First-principles data

Crystal & Symmetry & lab value & Functional & Longitudinal speed of sound in a polycrystal [km/s] & Transverse speed of sound in a polycrystal [km/s] & Elastic Debye temperature [K] \\
\hline
rock-salt SnSe & Fm-3m & SnSe (Pnma): transverse speed of sound = 1250 m/s (ultrasonic pulse echo); SnSe (phase not stated): Debye temperature = 210 K (80 K); SnSe (α, Pnma): longitudinal speed of sound = 2717 m/s & LDA & 4.076 & 2.315 & 257.4 \\